tetragonal Sn1 Ti2 (I4/mmm, no. 139), +1.2% shear strain between [001] and [100]; DFT-PBEsol; DOS near E$_F$ (about ±0.2 eV) 1.066 states/eV per atom; average band velocity magnitude at E$_F$ 1.906 10⁵ m/s; strain energy per atom 0.772 meV atom⁻¹; stress in shear 1.159 GPa
trigonal Cd1 K1 Li1 Te2 (P3m1, no. 156); DFT-r2SCAN; atomic volume 32.1 Å³ per atom
Rb2AuI (P4/mmm); HSE12s; computed direct band gap 2.719 eV
monoclinic Al1 Ga1 In2 Sb4 (Pm, no. 6); PET-OMat-S (machine-learned potential); lowest zone-center optical phonon frequency (negative if imaginary) 27.78 cm⁻¹
tetragonal Cu2 Ga1 Rh1 (P4/mmm, no. 123), +3% uniaxial strain along [110]; DFT-r2SCAN (remark: without LO-TO splitting); highest-frequency Γ mode without LO–TO splitting 244 cm⁻¹
sodium tin tribromide (Cmc2_1), +0.5% biaxial strain in the (010) plane; LC-ωPBE; computed VBM–CBM gap 7.37 eV
tetragonal Ag1 Cs5 I4 (I4/mmm, no. 139); r2SCAN-L; average electron effective mass 0.54 mₑ
trigonal ordered In$_{0.5}$Ga$_{0.5}$Se (P3m1, no. 156), +4.5% shear strain between [11-20] and [0001]; BEEF-vdW; strain energy per atom 0.612 meV atom⁻¹; stress in shear 0.130 GPa
tetragonal Al4 Pd1 Si1 (I4$_1$/amd, no. 141); DFT-PBEsol; lowest zone-center optical phonon frequency (negative if imaginary) 127.8 cm⁻¹; ρ$_{ph}$(300 K) in the ab plane 23.09 uOhm cm; c-axis resistivity due to electron-phonon scattering at 300 K 21.84 uOhm cm; electron-phonon coupling constant λ 0.337; electron mean free path at 300 K 9.190 nm
tetragonal Bi1 Te4 Tl3 (I4/mmm, no. 139); DFT-r2SCAN; atomic volume 33.7 Å³ per atom
monoclinic B1 In2 N1 Sb2 (Cm, no. 8); r2SCAN+SOC; DOS near E$_F$ (about ±0.2 eV) 0.152 states/eV per atom
tetragonal Ge1 Na2 Te4 Zn1 (I$\bar{4}$, no. 82); DFT-r2SCAN; atomic volume 33.6 Å³ per atom